Ag₂Pd in C2/m | DFT-PBEsol | formation energy from the elements: -0.05 eV atom⁻¹
lithium alanate (LiAlH₄) in P-43m | DFT-r2SCAN (remark: doubtful: it includes the strain energy of another functional's geometry) | formation energy from the elements: -0.14 eV atom⁻¹ [measured: LiAlH4 (monoclinic, P21/c): formation enthalpy -117 kJ/mol (298.15 K)]
tetratantalum hafnium pentacarbide (HfTa₄C₅) in C2/m | DFT-r2SCAN (remark: doubtful: it includes the strain energy of another functional's geometry) | formation energy from the elements: -0.84 eV atom⁻¹
AsCo₂Ni₂P₃ in Pmm2 | DFT (LDA) | formation energy from the elements: -0.47 eV atom⁻¹
As₂MgO₆ in C2/m | DFT (LDA) (remark: doubtful: it includes the strain energy of another functional's geometry) | formation energy from the elements: -1.70 eV atom⁻¹
AlInO₃ in Cc | DFT-PBE | formation energy from the elements: -2.18 eV atom⁻¹
ZnB2CSi in Pmn21 | DFT (LDA) | formation energy from the elements: 0.46 eV atom⁻¹
Zn2SnGeN4 in Pc | DFT-PBEsol | formation energy from the elements: -0.18 eV atom⁻¹
MoReS₆W in Cm, 2D form, 1-layer | r2SCAN+D3(BJ) | formation energy from the elements: -0.72 eV atom⁻¹
Fe₂HfMoSb₂ in R3m | PET-OMat-S (machine-learned potential) | formation energy from the elements: -0.25 eV atom⁻¹
Al₈AsP₄Sb₃ in R3m | DFT-PBEsol | formation energy from the elements: -0.31 eV atom⁻¹
Ge₂Si₂TaW in Amm2 | DFT-PBE (remark: doubtful: it includes the strain energy of another functional's geometry) | formation energy from the elements: -0.18 eV atom⁻¹
B₂CaLi₄O₆ in Pnnm | revPBE+D3(BJ) (remark: doubtful: it includes the strain energy of another functional's geometry) | formation energy from the elements: -2.50 eV atom⁻¹
BiC₂Nb in R3m, 2D form, 1-layer | PET-OMat-S+D3(BJ) (machine-learned potential) | formation energy from the elements: 0.94 eV atom⁻¹
Ga₃Se₂Te, 2D form | PET-OMAD-S+D3(BJ) (machine-learned potential) | formation energy from the elements: -0.33 eV atom⁻¹
AsB₄N₂P in P1 | r2SCAN+D3(BJ) | formation energy from the elements: -0.29 eV atom⁻¹
BiSbTe₃ in P2/m | PET-OMat-S+D3(BJ) (machine-learned potential) | formation energy from the elements: -0.18 eV atom⁻¹
Sc3InN4 in Cmmm | optB88-vdW | formation energy from the elements: -1.82 eV atom⁻¹
inverse perovskite Ba₃OPb | DFT-PBEsol | formation energy from the elements: -1.42 eV atom⁻¹
hexagonal AlPdY | DFT (LDA) (remark: doubtful: it relaxed to a cell whose proportions differ from the given one's by over 8%) | formation energy from the elements: -0.91 eV atom⁻¹
Mo₃O₁₂W in Amm2, 2D form, 1-layer | DFT (LDA) | formation energy from the elements: -2.25 eV atom⁻¹
MoSTe in R3m | DFT (LDA) (remark: doubtful: it includes the strain energy of another functional's geometry) | formation energy from the elements: -0.60 eV atom⁻¹
Ge₄Si₃Sn in P-43m | DFT-PBE | formation energy from the elements: 0.07 eV atom⁻¹
Bi₄SSe₅ in Pm | PET-OMat-S+D3(BJ) (machine-learned potential) | formation energy from the elements: -0.40 eV atom⁻¹
S₄SeSn₂Te₃Ti₂, 2D form | DFT-PBE | formation energy from the elements: -0.63 eV atom⁻¹
CdGe₄SiSr₃ in Cm | PET-MAD-S 1.6 (machine-learned potential) | formation energy from the elements: -0.48 eV atom⁻¹
AlAs₃GaIn in P3m1 | PET-OMat-S (machine-learned potential) | formation energy from the elements: -0.32 eV atom⁻¹
C₂SSeTi₈ in C222 | DFT (LDA) | formation energy from the elements: -0.58 eV atom⁻¹
Fe₃Ru in Pm-3m | revPBE (remark: doubtful: it includes the strain energy of another functional's geometry) | formation energy from the elements: 0.31 eV atom⁻¹
PtSn₄ in Ccce | DFT-PBEsol | formation energy from the elements: -0.33 eV atom⁻¹
BiO₃Sc in R3c | DFT-PBE | formation energy from the elements: -2.37 eV atom⁻¹
N₃NbTa₂ in R32 | PET-OMAD-S (machine-learned potential) | formation energy from the elements: -1.36 eV atom⁻¹